formula, space group, method, result, expt.
Hf4GaGe, I422, DFT (r2SCAN), density 12.27 g/cm³; energy above competing phases -15 meV/atom; cohesive energy 6.02 eV/atom; states at Fermi level 0.57 per eV per atom, -
BaZnMoF7, P2_1/c, DFT (r2SCAN), density 5.18 g/cm³; energy above competing phases 0 meV/atom; cohesive energy 4.63 eV/atom, -
Pb4RhSb3O13, R3m, DFT (r2SCAN), density 8.60 g/cm³; energy above competing phases -22 meV/atom; cohesive energy 4.36 eV/atom, -
GaAl7O12, R-3, DFT (r2SCAN), density 4.33 g/cm³; energy above competing phases 8 meV/atom; cohesive energy 6.25 eV/atom, -
Ta2Se, P6_3/mmc, r2SCAN+rVV10, density 13.40 g/cm³; energy above competing phases 252 meV/atom; cohesive energy 6.74 eV/atom; states at Fermi level 0.46 per eV per atom, -
HfZn2Al, P4/mmm, DFT (r2SCAN), density 8.66 g/cm³; energy above competing phases -10 meV/atom; cohesive energy 3.58 eV/atom; states at Fermi level 0.27 per eV per atom, -
Th3UN6, R-3, DFT (r2SCAN), density 9.84 g/cm³; energy above competing phases -69 meV/atom; cohesive energy 7.03 eV/atom, -
Sm2NiCoO6, P2_1/c, r2SCAN+U, density 7.75 g/cm³; energy above competing phases -15 meV/atom, -
Au2TeS2, C2/m, r2SCAN+rVV10, density 9.41 g/cm³; energy above competing phases 237 meV/atom; cohesive energy 3.11 eV/atom; states at Fermi level 0.46 per eV per atom, -
Bi2Fe4O9, Pbam, r2SCAN+U, density 6.35 g/cm³; energy above competing phases 0 meV/atom, "density 6.51 g/cm³ (orthorhombic, ceramic)"
Y5Si2Bi2, Cmce, r2SCAN+rVV10, density 6.37 g/cm³; energy above competing phases -9 meV/atom; cohesive energy 5.02 eV/atom; states at Fermi level 0.59 per eV per atom, -
HfVIr, Cmcm, DFT (r2SCAN), density 14.49 g/cm³; energy above competing phases -8 meV/atom; cohesive energy 6.83 eV/atom; states at Fermi level 0.75 per eV per atom, -
Ruddlesden-Popper Ba2ZrO4, I4/mmm, DFT (r2SCAN), density 6.02 g/cm³; energy above competing phases -9 meV/atom; cohesive energy 6.38 eV/atom, -
In3Se2, R-3m, rev-vdW-DF2, density 6.13 g/cm³; energy above competing phases -3 meV/atom; states at Fermi level 0.27 per eV per atom, -
Ce3Pt3Sb4, I-43d, DFT (r2SCAN), density 10.43 g/cm³; energy above competing phases -10 meV/atom; cohesive energy 5.09 eV/atom, -
Sc6MgNi2, Immm, DFT (r2SCAN), density 3.67 g/cm³; energy above competing phases 26 meV/atom; cohesive energy 4.12 eV/atom; states at Fermi level 1.23 per eV per atom, -
Sr8Bi4OF2, I4/mmm, DFT (r2SCAN), density 5.86 g/cm³; energy above competing phases 22 meV/atom; cohesive energy 3.87 eV/atom, -
Mg6Cu16Si7, Fm-3m, DFT (PBEsol), density 5.85 g/cm³; energy above competing phases -22 meV/atom; states at Fermi level 0.20 per eV per atom, density 5.57 g/cm³ (Th6Mn23 type)
NaAg8Al4, I4/mmm, DFT (r2SCAN), density 7.21 g/cm³; energy above competing phases -12 meV/atom; cohesive energy 3.04 eV/atom; states at Fermi level 0.22 per eV per atom, -
Th2PbC, R-3m, DFT (r2SCAN), density 11.09 g/cm³; energy above competing phases 8 meV/atom; cohesive energy 6.08 eV/atom; states at Fermi level 0.50 per eV per atom, -
TiNiSi-type LaPdSn, -, DFT (r2SCAN), density 8.19 g/cm³; energy above competing phases 14 meV/atom; cohesive energy 4.72 eV/atom; states at Fermi level 0.79 per eV per atom, -
AgAl3As2Te2, P-4m2, r2SCAN+rVV10, density 4.69 g/cm³; energy above competing phases 32 meV/atom; cohesive energy 3.66 eV/atom, -
BaCo2Si2O7, C2/c, r2SCAN+U, density 4.41 g/cm³; energy above competing phases -10 meV/atom, -
Ni5Zn2Sb, I4/mmm, DFT (r2SCAN), density 9.38 g/cm³; energy above competing phases 27 meV/atom; cohesive energy 3.76 eV/atom; states at Fermi level 0.52 per eV per atom, -